Computed values

* 4H-SiC (P63mc), F on C's site next to a vacancy of C, on the quasi-cubic site of C and the quasi-cubic site of C, net spin 0 μB at charge +1 and 1 μB at charge 0, in a metastable form at charge +1: DFT-HSE06 (remark: other motions may carry the capture; the carrier moves to other atoms on the way, and a lower barrier may exist; one vibration describes it poorly; such barriers missed their lab check, and real ones can be far lower) Marcus barrier for electron capture in charge state +1 0.13 eV
* amorphous form of Ga2O3, O atom (neighbours Ga at 1.89 Å (which has 4 O), Ga at 1.97 Å (4 O), Ga at 2.02 Å (4 O); 2.01 Å from the defect) at an O vacancy (charge +1; the missing O was bonded to 3 Ga; nearest metals Ga at 1.9 Å, Ga at 2.2 Å, Ga at 3.1 Å, Ga at 3.1 Å and Ga at 3.2 Å): LAK on r²SCAN geometries (remark: not checked against measurements; a learned potential made the glass; this form is never the stable one in HSE06) ¹⁷O a_iso -109 MHz, ¹⁷O hyperfine tensor eigenvalue closest to zero -94.0 MHz, intermediate-magnitude principal value of the ¹⁷O hyperfine tensor -95.0 MHz, ¹⁷O hyperfine coupling Azz (largest-magnitude principal value) -137 MHz
* Si4O5N2 film on the Si(001) substrate, O atom (bonded to 2 Si at 1.68 Å with an angle of 145°; 3.7 Å from the defect's centre; 2.7 Å into the amorphous Si4O5N2 from the other interface) at interstitial H (charge +1; 4.9 Å into the amorphous Si4O5N2 from the interface) in a stack: HSE06 ΔSCF (remark: atoms' shifts narrowly missed their lab check; one small model of the interface) O 1s core-level shift with respect to the mean binding energy in the interior of a-Si4O5N2 without the defect 0.65 eV
* amorphous As2Se3 network, one HF molecule, at the bottleneck in one periodic cell, closest contact 2.04 Å between H of the gas and Se of the glass, opening centred 2.24 Å from the nearest atom of the undisturbed structure: transition-state theory on r²SCAN+rVV10 (remark: not checked against measurements; a learned potential made the glass; a lower path may be missing; uncertain by an order of magnitude or more; a real film may be far more permeable) log10 P at 200 °C for that cell (dilute-gas permeability P in mol/(m·s·Pa)) -18.3, log10 P at 400 °C for that cell (dilute-gas permeability P in mol/(m·s·Pa)) -17.3
* ZnSe, Pb-for-Zn substitution, net spin moment: 0 μB for charge +2, 1 μB for charge +1: DFT-HSE06 (remark: such values missed their lab check) PL FWHM (0 K, electron capture, initial charge +2) 0.24 eV
* GaN, pair made of a Ge-for-Ga substitution and a Li-for-Ga substitution, net spin moment: 2 μB for charge +1, 1 μB for charge 0: DFT-HSE06 (remark: such energies were too low in their lab check) classical (Franck-Condon) emission energy for radiative electron capture at charge +1 2.30 eV, optical ionization energy (vertical) for hole detrapping from charge +1 0.91 eV
* gaseous Ni(CO)2(NCMe)⁺, doublet, rearranged, cation of: (acetonitrile)dicarbonylnickel: ωB97X-D3(BJ) Hirshfeld partial charge on nickel 0.28 e, Hirshfeld atomic spin population of nickel 0.92
* SiH4* dissociation into SiH3* and H* on the Si-terminated (112) surface of tetragonal MoSi2 with 6.5 preadsorbed I atoms per nm², simulation cell of 1.24 nm² in the surface plane: rev-vdW-DF2 (remark: not checked against measurements; the surface itself rearranges; the layer rearranges into a lower form than its reference; the layer has a lower arrangement that the search missed) reaction energy with each species adsorbed separately 0.29 eV
* amorphous ternary oxide containing indium and zinc in a mole ratio of 1 to 3, O atom (bonded to 2 In and 2 Zn; 3.15 Å from the defect) at an O vacancy (charge 0; the missing O was bonded to 3 In and 1 Zn; nearest metals In at 1.8 Å, In at 2.0 Å, Zn at 2.5 Å, In at 2.7 Å and In at 3.5 Å): LAK on r²SCAN geometries (remark: such values missed their lab check; a learned potential made the glass; it may ionize in a larger cell) ¹⁷O QCC (C_Q) 2.45 MHz
* orthorhombic-phase (100) Hf0.5Zr0.5O2 on top of a-SiO2, Hf atom (bonded to 6 O at 2.02 to 2.16 Å; 2.4 Å from the defect's centre; 3.9 Å into the orthorhombic Hf0.5Zr0.5O2 from the interface) at an O vacancy (charge +2; 4.5 Å into the orthorhombic Hf0.5Zr0.5O2 from the interface) in a stack: PBEsol ΔSCF on HSE06 geometries (remark: atoms' shifts narrowly missed their lab check; one small model of the interface; the alloy is an ordered stand-in; includes a wider rearrangement of the stack; the frozen core made Hf's shifts 21% too large in test molecules) Hf 4f BE shift with respect to the mean line of pristine o-Hf0.5Zr0.5O2 0.27 eV, initial-state (ground-state) contribution to the Hf 4f CLS vs. the mean line in pristine orthorhombic Hf0.5Zr0.5O2 0.27 eV, final-state part of the Hf 4f CLS vs. the mean line in the interior of defect-free o-Hf0.5Zr0.5O2 0.00 eV
* *MoOF4 → *MoOF3 + *F on Mo(110) predosed with oxygen to 10.7 atoms nm⁻², simulation cell of 1.12 nm² in the surface plane: RPBE//rev-vdW-DF2 (remark: the layer rearranges into a higher form than its reference, and a lower one may exist; an adsorbed state may be short-lived; the layer has a lower arrangement that the search missed; the reactant is unbound in this method, so this means little) reaction barrier measured from the adsorbed reactant 0.08 eV
* C (Fd-3m), pair made of substitutional Be and substitutional N, charge 0, spin 1/2, about Cs symmetry, nucleus: N with 3 C at 1.50 to 1.51 Å and 1 Be at 1.62 Å, part of the defect, 2.75 Å from the atom with the most spin: r²SCAN on HSE06 geometries quadrupolar coupling constant CQ for nitrogen-14 -5.21 MHz, spin density integrated over the atom's Voronoi cell 0.004 electrons